Task: estimate the ωB97M-V/SMD//B3LYP-D4 with no outer waters result for the aqueous [Pb(C3H4N2)(H2O)3]²⁺ ion (distorted seesaw, singlet, ligand bound by 1 ring N, protonated at ring N; ligand, in any protonation state: imidazole).
Answer: WBI between Pb and the donor N atom in the ligand ring 0.42, lowest Pb–O(H2O) WBI 0.22 and max. WBI(Pb–OH2) 0.27

Q: What does r2SCAN give for B in an interstitial site of the Σ3 (111)[1-10] symmetrical tilt boundary in CsCl-structured NiAl (0.57 nm² per solute atom) (remark: not checked against measurements)?
A: The Rice-Wang embrittlement energy per solute atom, signed negative for embrittlers and positive for cohesion enhancers, solute at its lowest-energy site on either fracture surface is -1.09 eV, the ΔW_sep (solute at its lowest-energy fracture-surface site) is -0.31 J/m² and the surface binding energy of the solute with respect to an interstitial site in bulk NiAl, most stable site on either fracture surface, negative for binding is -2.60 eV.

Task: estimate the DD-RSH-CAM result for Ge on Zr's site in ZrO2 (Pca21).
Answer: transition level (0/-2) above E_v 4.55 eV and transition level (0/-2) below E_c 1.91 eV

Task: estimate the r²SCAN+rVV10//rev-vdW-DF2 result for the reaction CH3CH* → CH2CH* + H* on Al-terminated θ-CuAl2(001) (remark: the same calculation in rev-vdW-DF2 missed its lab check).
Answer: activation barrier relative to the adsorbed reactant 1.41 eV

Task: estimate the LDA on r²SCAN+rVV10 geometries result for (001)-oriented o-HfO2 (Pca2_1) between two shorted LaNiO3(001) electrodes terminated by LaO planes (8 cation planes thick, cubic perovskite LaNiO3 strained to fit the film, abrupt single-domain model, polarization counted from cubic fluorite) (remark: the same calculation in HSE06 missed its lab check; the electrode is strained by up to 6.6%; an electrode reconstructed).
Answer: electron Schottky barrier height with polarization pointing away from the interface 2.96 eV, Φ_n (P pointing toward the interface) 2.66 eV, hole injection barrier at the electrode from which the polarization points away 1.30 eV and hole Schottky barrier height with polarization pointing toward the interface 1.60 eV

Q: What does r2SCAN give for the oxygen interstitial (O_i) in Ti (titanium) (#194) (energetically preferred site, O with 6 neighboring Ti)?
A: The Bader charge on O is -1.48 e and the Bader atomic volume of oxygen is 9.5 Å^3.

Task: estimate the ωB97M-V//ωB97X-D3(BJ) result for the gas-phase dissociative ionization e⁻ + nBu → nPr + CH2⁺ + 2 e⁻ (parent molecule: butyl radical) (remark: not checked against measurements).
Answer: thermochemical threshold at 0 K 14.48 eV

Task: estimate the PBEsol ΔSCF on r²SCAN+rVV10 geometries result for a Cl atom (in Cl3Hf; bonded to Hf; Cl-Hf 2.29 Å; one of 2 alike) of the adsorbed product of the step Si-H* + HfCl4 → Si-HfCl3* + HCl on (0001) face of SiC (4H polytype) in which every outermost silicon atom carries one hydrogen atom (adsorbate coverage of 1.02 per nm²) (remark: not checked against measurements; the product may have lower forms).
Answer: Cl 2p3/2 binding energy minus that of Cl bonded to Hf in gaseous HfCl4 -1.56 eV

Q: What does PBEsol give for the band of the bend of CH bonded to two C and Ru (mixed with the skeletal bend at CH bonded to two C and Ru; the 5th highest in wavenumber of 7 such; one mode per cell) at the reacting site after the step aniline → NHPh* + H* (aniline dissociates at a bond to H) on adsorbate-free Ru(0001) (lateral cell size 1.0 nm²) (remark: not checked against measurements; the product may have lower forms)?
A: The IR intensity per cell from the dynamic dipole normal to the surface is 0.1 km/mol.

Task: estimate the HSE06 + transition-state theory with a kT/h prefactor result for a regular In-O bond near the interface of amorphous HfO2 on amorphous In2O3 (0.5 Å into the amorphous In2O3 from interface 1, total charge 0, reaction: among the atoms of In-O + H2, a step that breaks In-O, In-O, In-O, In-O, In-O, In-O and H-H and forms In-O, In-O, In-O, In-H, In-H, In-O, In-O, In-O and O-H) (remark: one path at one site in one model; a more direct path may be much lower; may include a change elsewhere in the stack; not checked against measurements).
Answer: log10(k_f/s⁻¹) with zero-point energy correction at 125 °C 2.3, log10(k_f/s⁻¹) with zero-point energy correction at 400 °C 6.9, zero-point-corrected log10 of the reverse reaction rate in s⁻¹ at 125 °C -7.9 and zero-point-corrected log10 of the reverse reaction rate in s⁻¹ at 400 °C 0.9

Task: estimate the HSE06 on r²SCAN+rVV10 geometries result for polar orthorhombic (Pca21) ZrO2 with Y on 6.25% of the cation sites and Ta on 6.25% of the cation sites (film constrained in plane to the (001) net of the polar phase, biaxially strained by 0%, own lowest-energy orientation, alloy modeled by one Zr28Y2Ta2O64 SQS) (remark: not checked against measurements).
Answer: energy difference from the polar Pca2_1 film, E − E_film(Pca2_1) 0.0 meV per formula unit

Task: estimate the harmonic transition-state theory on r²SCAN+rVV10//rev-vdW-DF2 result for bond scission in SiH2CH3* yielding SiHCH3* + H* on Si-terminated TiSi(210) (axes chosen so that b < c < a) (remark: the same calculation in rev-vdW-DF2 missed its lab check on barriers).
Answer: 200 °C forward rate constant, log10(k/s⁻¹) 10.6, 300 °C forward rate constant, log10(k/s⁻¹) 11.1, 400 °C forward rate constant, log10(k/s⁻¹) 11.4 and log10 of the backward rate constant in site⁻¹ s⁻¹ at 300 °C and unit coverages 12.2

Task: estimate the HSE06 (partly with r²SCAN force constants) + T-matrix and Boltzmann transport result for a germanium-on-gallium substitution (GeGa) in zincblende gallium antimonide (charge state +1, free-carrier scattering neglected, defect concentration 1 × 10²⁰ cm⁻³) (remark: the same calculation in r2SCAN missed its lab check on dopants that give free carriers; the defect's scattering is probably a little low; the change in the bonds probably reaches beyond the atoms calculated).
Answer: reduction in lattice thermal conductivity at 300 K 5.4 % and defect-induced thermal resistivity at 300 K 1.4 m K/kW

Task: estimate the optB88-vdW//rev-vdW-DF2 result for the reaction Hhfac* → hfac* + H* on Ir(211) (Hhfac: hexafluoroacetylacetone (enol), hfac: hexafluoroacetylacetonate) (remark: the same calculation in rev-vdW-DF2 missed its lab check).
Answer: activation barrier relative to the adsorbed reactant 0.83 eV and E_TS relative to the gas-phase reactant -1.62 eV

Q: What does r²SCAN+rVV10 give for an Ru adatom on monolayer 1H-MoS2 (free-standing, one S vacancy in the upper face) under 4% biaxial tension (binding site reached from above, in-plane periodic sheet, 80 atoms per cell excluding the adatom)?
A: The HOMO energy relative to the vacuum level on the atom's side is -5.53 eV and the absolute LUMO level on the vacuum scale, atom side is -4.88 eV.

Q: What does ωB97M-V with measured sublimation enthalpies give for the reaction Rh(CH2CHCHCH2)Cp(g) + 9 O2(g) → Rh(s) + 9 CO2(g) + 11/2 H2(g) (remark: this method missed its lab check)?
A: The enthalpy change of the reaction at 298 K is -38.71 eV.

Task: estimate the r²SCAN on HSE06 geometries result for the aluminum–vacancy complex (AlGa–VGa) in wurtzite gallium nitride (charge 0, spin 3/2, about Cs symmetry, nucleus: Ga with 4 N at 1.92 to 1.96 Å, 1.92 Å from the atom with the most spin, mean of 2 alike, the lower in isotropic coupling's size of 2 such) (remark: the isotropic part lacks core polarization; in a test radical the isotropic part was over 25% off the all-electron value).
Answer: Fermi contact term for ⁶⁹Ga -31.6 MHz and b(⁶⁹Ga) (axial hf term, A∥ = a + 2b) -0.34 MHz

Q: What does PBEsol give for Sr2GeN2 (Cmce) (r2SCAN structure, axes a < b < c) (remark: its Fermi surface is small, so slight doping could change this greatly)?
A: The ρ₀λ product along a (constant mean free path approximation) is 176 ×10⁻¹⁶ Ω m², the ρ₀λ product along b (constant mean free path approximation) is 1320 ×10⁻¹⁶ Ω m², the resistivity–mean free path product for transport along c, constant-λ approximation is 328 ×10⁻¹⁶ Ω m² and the resistivity-mean free path product ρλ in the constant-λ approximation (from the orientationally averaged conductivity) is 316 ×10⁻¹⁶ Ω m².

Q: What does HSE06 (partly with r²SCAN force constants) + T-matrix give for oxygen vacancies in β-gallium oxide (O_3c site (2 oct. Ga nearest neighbors), charge-neutral) (remark: not checked against measurements; a lower structure may have been missed; this charge state may not be the stable one)?
A: The phonon frequency at the scattering resonance is 1.3 THz.

Q: What does detailed balance with unit sticking on r²SCAN+rVV10//rev-vdW-DF2 give for MoO2(acac)2 adsorbed on Mo(110) (acac: acetylacetonate) (remark: the same calculation in rev-vdW-DF2 missed its lab check on binding energies; some starts fell apart, so it may be short-lived)?
A: The common logarithm of the desorption rate coefficient k_des in s⁻¹ at 200 °C is -49.8, the common logarithm of the desorption rate coefficient k_des in s⁻¹ at 300 °C is -37.4 and the common logarithm of the desorption rate coefficient k_des in s⁻¹ at 400 °C is -28.7.

Q: What does r²SCAN+rVV10 give for cation-anion co-doped m-ZrO2 (P21/c), La on 12.5% of cation sites, F on 6.25% of anion sites (fully relaxed Zr28La4O60F4 supercell, one special quasi-random structure) (remark: not checked against measurements)?
A: The calculated electronic band gap (counting any defect levels) is 4.36 eV.

Task: estimate the LDA result for Mg+Si co-substituted GaN in the zinc blende structure (cation site fractions: Mg 25%, Si 25%) (fully relaxed Ga24Mg12Si12N48 supercell, one special quasi-random structure) (remark: not checked against measurements).
Answer: energy relative to the wurtzite phase 24.0 meV per formula unit

Task: estimate the r2SCAN result for N_O in amorphous In-Ga-Zn-O (In:Ga:Zn = 5:1:6) (host O site with Zn/In/In/Zn neighbours originally at 1.97/2.05/2.12/2.33 Å) (remark: a learned potential made the glass; not checked against measurements, and a related check on crystals missed; one site in one model).
Answer: ΔE_rxn of O vacancy filling (½N2 reference, charge 0 → -1, E_F = E_C, negative when favored) 1.12 eV and ΔE_rxn of O vacancy filling (½N2 reference, charge +2 → -1, E_F = E_C, negative when favored) 1.63 eV

Q: What does HSE06 give for a vacancy of O in α-Al2O3 (R-3c) (net spin 1 μB at charge -1 and 0 μB at charge -2) (remark: one charge is never the lowest (negative U); such energies were too low in their lab check)?
A: The vertical photoionisation energy for electron release from charge state -2 is 1.76 eV and the photon energy of vertical emission on hole capture at charge -2, if radiative is 6.35 eV.

Task: estimate the PBE0-D3(BJ)//ωB97X-D3(BJ) result for gaseous GaCpCl2 (name: dichloro(cyclopentadienyl)gallium) (remark: not checked against measurements).
Answer: first vertical ionization energy 9.17 eV, adiabatic IE with rearrangement upon ionization 8.43 eV, electron affinity (adiabatic, anion rearranged) 1.48 eV and vertical detachment energy (VDE) of the structurally rearranged anion 2.94 eV

Q: What does optB88-vdW//r²SCAN+rVV10 give for the reaction MoO2Br2 → MoOBr2* + O* on clean C54-TiSi2(001) (lateral cell area: 1.57 nm²) (remark: not checked against measurements; other bonds change too; the slab has a lower form)?
A: The reaction energy to the adsorbed products, relative to the separated reactants is -5.36 eV.

Q: What does B2GP-PLYP-D3(BJ)//ωB97X-D3(BJ) give for gaseous GaH3(OH2) (name: aquatrihydridogallium) (remark: not checked against measurements)?
A: The first vertical ionization energy is 10.30 eV, the adiabatic ionisation potential (AIP) is 9.13 eV, the adiabatic electron affinity (anion is a weakly bound complex of fragments) is 0.14 eV and the VDE of the anion (dissociated into weakly bound fragments) is 1.33 eV.

Task: estimate the ωB97M-V//r²SCAN+rVV10 with a CCSD(T) cluster correction result for the reaction Si2H6(g) + H* → SiH3* + SiH4(g) (exchange with a surface group; the molecule's Si atom gives one of its own H atoms to the leaving group, and takes the surface's) at a surface Si atom on H/Si(001)-(2×1) with ε∥ = −1.5% (2.29 nm² slab cell) (remark: not checked against measurements).
Answer: activation barrier from the adsorbed state 2.02 eV, ΔE‡ measured from the infinitely separated reactants 1.56 eV, reverse activation energy from the adsorbed products 2.09 eV and overall reaction barrier, maximum energy rise from any state to a subsequent state, including product desorption 2.02 eV

Task: estimate the r²SCAN on r²SCAN+rVV10 geometries result for the reaction Si-CH3 + H2O → Si-OH + CH4 of one molecule with one Si-CH3 bond in low-k organosilicate glass (SiCOH) with a 2:3 CH3:Si ratio (Si27C18O45H54 supercell) (one bond selected for low E_product, r = 1.84 Å, θ(Si–C–X) = 107°/112°/113°, nearest neighbors of attacked Si: 3 O and 1 C, of leaving C: 3 H and 1 Si) (remark: the same calculation in r2SCAN+rVV10 missed its lab check on reaction energies; the glass is a bond-switching model).
Answer: energy of reaction (referenced to the free gas and pristine glass, with the byproduct desorbed to the gas phase, negative when favorable) -1.44 eV

Q: What does scalar-relativistic ωB97M-V give for a pair of neutral Xe and Pb atoms in vacuum (lowest electronic state found, relative to the separated-atom limit) (remark: not checked against measurements)?
A: The interaction energy at a separation of 0.9 Å is 615.4 eV, the interaction energy at a separation of 1 Å is 393.9 eV and the interaction energy at a separation of 1.1 Å is 256.3 eV.

Q: What does PBEsol give for Hf0.5Zr0.5O2:La (Pca2₁, 6.25% cation-site substitution, 1.56% of O sites vacant for charge balance) (fully relaxed Hf15Zr15La2O63 supercell, one special quasi-random structure) (remark: not checked against measurements)?
A: The cell parameter a is 5.271 Å, the b-axis lattice parameter is 5.060 Å and the unit-cell dimension along the c axis is 5.101 Å.

Q: What does PBE0-D3(BJ) on r²SCAN+rVV10 geometries give for the reaction P-O + HF → P-F + H-O of one molecule with one P-O bond in phosphosilicate glass (PSG) with P:Si = 1:8 (Si32P4O74 model) (on average for 3 bonds taken as representative) (remark: barely checked against measurements; the glass is a bond-switching model; probably about 0.2 eV too low, to judge by coupled cluster on molecules; the H passes by way of another atom; at some sites a higher saddle may lie on the way)?
A: The barrier height ΔE‡ relative to the infinitely separated molecule and glass is 1.05 eV and the transition-state energy above the molecule's lowest state beside the bond is 1.45 eV.